Formula	Space group	Method	Heat of formation [eV per atom]
Zr6Ga2P	P-62m	r2SCAN+D3(BJ)	-0.81